Simulation summary

- MoS$_{2}$ monolayer, one impact of a neutral 5 eV Cl atom, incident along the normal, on a line that passes 1.44 Å from S at the top and 1.89 Å from S at the top, slab at 0 K: r2SCAN molecular dynamics (remark: not checked against measurements; one trajectory, not a mean) number of unhealed bond breaks in the slab 0.00
- bare Pt(111), one impact of a neutral 6.8 eV Xe atom, incident at 30° from the normal, on a line that passes 1.24 Å from Pt at the top and 1.32 Å from Pt at the top, slab at 0 K: r2SCAN molecular dynamics (remark: not checked against measurements; one trajectory, not a mean) number of unhealed bond breaks in the slab 0.00
- pristine Ru(0001), one impact of a neutral 15 eV Ar atom, incident along the normal, aimed at a point 0.1 Å from the middle of the widest gap between the top atoms, on a line that passes 1.46 Å from Ru at the top and 1.58 Å from Ru at the top, slab at 0 K: r2SCAN molecular dynamics (remark: not checked against measurements; one trajectory, not a mean) number of unhealed bond breaks in the slab 0.00
- F-Si(100)(2×1) with one Si-F bond on each dimer atom, one impact of a neutral 25 eV Ar atom, incident along the normal, aimed at a point 0.1 Å from the highest atom, which is F, on a line that passes 0.11 Å from F 1.5 Å above the top and 0.60 Å from Si at the top, slab at 0 K: r2SCAN molecular dynamics (remark: not checked against measurements; one trajectory, not a mean) number of the slab's bonds left broken (between the atoms that remain, after relaxing) 2, number of new bonds in the slab (between the atoms that remain, after relaxing) 2
- bare W(100), one impact of a neutral 8 eV He atom, incident along the normal, on a line that passes 1.21 Å from W at the top and 1.58 Å from W at the top, slab at 0 K: r2SCAN molecular dynamics (remark: not checked against measurements; one trajectory, not a mean) number of unhealed bond breaks in the slab 0.00
- structurally reorganized variant of NH$_{2}$- and NH-bearing amorphous Si$_{3}$N$_{4}$, one impact of a neutral 25 eV Ar atom, incident along the normal, on a line that passes 1.12 Å from N 4.2 Å below the top and 0.41 Å from Si 5.2 Å below the top, slab at 0 K: r2SCAN molecular dynamics (remark: not checked against measurements; one trajectory, not a mean; a learned potential made the glass) number of unhealed bond breaks in the slab 0.00
- amorphous SiO2 with 4.1 Si-CH3 per nm², one impact of a neutral 25 eV Ar atom, incident along the normal, aimed at a point 0.1 Å from the highest Si atom, on a line that passes 1.28 Å from H 1.7 Å above the top and 1.40 Å from C 0.8 Å above the top, slab at 0 K: r2SCAN molecular dynamics (remark: not checked against measurements; a longer run might end differently; one trajectory, not a mean; a learned potential made the glass) number of unhealed bond breaks in the slab 0.00
- adsorbate-free monoclinic HfO$_{2}$($\bar{1}$11), one impact of a neutral 5 eV Cl atom, incident along the normal, aimed at a point 0.1 Å from the highest Hf atom, on a line that passes 1.69 Å from O at the top and 0.10 Å from Hf 0.9 Å below the top, slab at 0 K: r2SCAN molecular dynamics (remark: not checked against measurements; one trajectory, not a mean) number of unhealed bond breaks in the slab 0.00
- clean Si$_{0.5}$Ge$_{0.5}$(100)-p(2×2) surface with buckled dimers, one impact of a neutral 25 eV Ar atom, incident along the normal, aimed at a point 0.1 Å from the highest Si atom, on a line that passes 0.10 Å from Si 0.9 Å below the top and 1.97 Å from Ge 3.1 Å below the top, slab at 0 K: r2SCAN molecular dynamics (remark: not checked against measurements; one trajectory, not a mean) number of the slab's bonds left broken (between the atoms that remain, after relaxing) 10, number of new bonds in the slab (between the atoms that remain, after relaxing) 13